| Formula | Symmetry | Method | Result |
|---|---|---|---|
| VIrBe4 | No. 186 | r²SCAN | root-mean-square Fermi velocity 3.04 10⁵ m/s; plasma frequency along a 3.11 eV; plasma frequency along b 3.11 eV; plasma frequency along c 2.30 eV |
| RhB | P63/mmc | r²SCAN | root-mean-square Fermi velocity 8.42 10⁵ m/s; plasma frequency along a 4.62 eV; plasma frequency along b 4.62 eV; plasma frequency along c 5.26 eV |
| Ti2ZnN | P63/mmc | r²SCAN | root-mean-square Fermi velocity 3.76 10⁵ m/s; plasma frequency along a 4.01 eV; plasma frequency along b 4.01 eV; plasma frequency along c 2.64 eV |
| Sc2Mo | P4/nmm | r²SCAN | root-mean-square Fermi velocity 2.88 10⁵ m/s; plasma frequency along a 3.09 eV; plasma frequency along b 3.09 eV; plasma frequency along c 1.90 eV |
| Ni2B | No. 140 | r²SCAN | root-mean-square Fermi velocity 3.85 10⁵ m/s; plasma frequency along a 4.69 eV; plasma frequency along b 4.69 eV; plasma frequency along c 5.79 eV |
| K2SnBi | Pbcm | r²SCAN | root-mean-square Fermi velocity 5.68 10⁵ m/s; plasma frequency along a 0.56 eV; plasma frequency along b 0.61 eV; plasma frequency along c 3.61 eV |
| RuBe4 | No. 63 | r²SCAN | root-mean-square Fermi velocity 6.58 10⁵ m/s; plasma frequency along a 6.38 eV; plasma frequency along b 4.45 eV; plasma frequency along c 6.16 eV |
| MgIn5S8 | No. 216 | r²SCAN | root-mean-square Fermi velocity 5.89 10⁵ m/s; plasma frequency along a 2.81 eV; plasma frequency along b 2.81 eV; plasma frequency along c 2.81 eV |
| ZrRhGe | No. 62 | r²SCAN | root-mean-square Fermi velocity 3.03 10⁵ m/s; plasma frequency along a 2.54 eV; plasma frequency along b 2.95 eV; plasma frequency along c 3.29 eV |
| L12 YAl3 | No. 221 | r²SCAN | root-mean-square Fermi velocity 10.05 10⁵ m/s; plasma frequency along a 6.06 eV; plasma frequency along b 6.06 eV; plasma frequency along c 6.06 eV |
| Sc3BSb | No. 221 | r²SCAN | root-mean-square Fermi velocity 3.62 10⁵ m/s |
| Ru3Rh7 | No. 187 | r²SCAN | root-mean-square Fermi velocity 4.94 10⁵ m/s; plasma frequency along a 7.98 eV; plasma frequency along b 7.98 eV; plasma frequency along c 5.32 eV |
| CaZnGa4 | P6/mmm | r²SCAN | root-mean-square Fermi velocity 10.42 10⁵ m/s; plasma frequency along a 7.79 eV; plasma frequency along b 7.79 eV; plasma frequency along c 5.40 eV |
| Ti5ZnGa3 | No. 193 | r²SCAN | root-mean-square Fermi velocity 1.91 10⁵ m/s; plasma frequency along a 1.35 eV; plasma frequency along b 1.35 eV; plasma frequency along c 2.84 eV |
| YCuSi2 | No. 63 | r²SCAN | root-mean-square Fermi velocity 6.59 10⁵ m/s; plasma frequency along a 3.64 eV; plasma frequency along b 3.47 eV; plasma frequency along c 4.08 eV |
| V2B | No. 140 | r²SCAN | root-mean-square Fermi velocity 3.36 10⁵ m/s; plasma frequency along a 3.40 eV; plasma frequency along b 3.40 eV; plasma frequency along c 5.17 eV |